First-principles data

Si at the (11-21)[1-100] symmetric tilt grain boundary in hcp Ru, substituting for Ru, 2.39 solute atoms per nm² / LAK + Landauer transport (remark: the same calculation in r2SCAN missed its lab check on pure metals' clean boundaries; the solute changed the boundary's structure; may not be converged) / solute-induced increase in specific grain boundary resistance 0.149 fΩ m² / specific resistance 0.546 fΩ m² / mean electron reflectance 46.2 % / conductance per area from the Landauer formula 0.8451 ×10¹⁵ S/m²
bcc Mo Σ13(510)[001] symmetric tilt GB with C solute, interstitial solute, N/A = 3.95 nm⁻² / PBEsol + Landauer transport (remark: the same calculation in r2SCAN missed its lab check on pure metals' clean boundaries; may not be converged) / solute-induced increase in specific grain boundary resistance 0.252 fΩ m² / specific resistance 0.812 fΩ m² / mean electron reflectance 50.8 % / conductance per area from the Landauer formula 0.6258 ×10¹⁵ S/m²
Al at the Σ5 (210)[001] symmetric tilt grain boundary in fcc Rh, substituting for Rh, 1.24 solute atoms per nm² / r2SCAN + Landauer transport (remark: this method missed its lab check on pure metals' clean boundaries; may not be converged) / solute-induced increase in specific grain boundary resistance 0.074 fΩ m² / specific resistance 0.383 fΩ m² / mean electron reflectance 47.5 % / conductance per area from the Landauer formula 1.238 ×10¹⁵ S/m²
Ti at the Σ11 (113)[1-10] symmetric tilt grain boundary in fcc Cu, on Cu sites, solute coverage 4.72 atoms/nm² / PBEsol + Landauer transport (remark: the same calculation in r2SCAN missed its lab check on pure metals' clean boundaries; may not be converged) / solute-induced increase in specific grain boundary resistance 0.691 fΩ m² / specific resistance 0.756 fΩ m² / mean electron reflectance 46.2 % / conductance per area from the Landauer formula 0.6114 ×10¹⁵ S/m²
CsCl-type NiAl Σ3 (111)[1-10] symmetric tilt boundary with Cl replacing Ni, solute concentration per unit boundary area: 3.52 nm⁻² / PBEsol + Landauer transport (remark: the same calculation in r2SCAN missed its lab check on pure metals' clean boundaries; the solute changed the boundary's structure; may not be converged) / solute-induced increase in specific grain boundary resistance 1.14 fΩ m² / specific resistance 1.82 fΩ m² / mean electron reflectance 66.4 % / conductance per area from the Landauer formula 0.3649 ×10¹⁵ S/m²
Mo at the Σ11 (113)[1-10] symmetric tilt grain boundary in fcc Ir, on Ir sites, solute coverage 8.16 atoms/nm² / r2SCAN + Landauer transport (remark: this method missed its lab check on pure metals' clean boundaries; the solute hardly binds there; the solute's site lies off the boundary plane; may not be converged) / solute-induced increase in specific grain boundary resistance 0.455 fΩ m² / specific resistance 0.739 fΩ m² / mean electron reflectance 60.1 % / conductance per area from the Landauer formula 0.8127 ×10¹⁵ S/m²
CsCl-type RuAl Σ3 (112)[1-10] symmetric tilt boundary with Zn replacing Ru, solute concentration per unit boundary area: 1.15 nm⁻² / r2SCAN + Landauer transport (remark: this method missed its lab check on pure metals' clean boundaries; may not be converged) / solute-induced increase in specific grain boundary resistance 0.176 fΩ m² / specific resistance 0.831 fΩ m² / mean electron reflectance 53.1 % / conductance per area from the Landauer formula 0.6390 ×10¹⁵ S/m²
C54 TiSi2 (131) twin boundary with interstitial carbon, 2.74 solute atoms per nm², axes named a < b < c / LAK + Landauer transport (remark: the same calculation in r2SCAN missed its lab check on pure metals' clean boundaries; may not be converged) / solute-induced increase in specific grain boundary resistance -0.32 fΩ m² / specific resistance 1.59 fΩ m² / mean electron reflectance 50.0 % / conductance per area from the Landauer formula 0.3141 ×10¹⁵ S/m²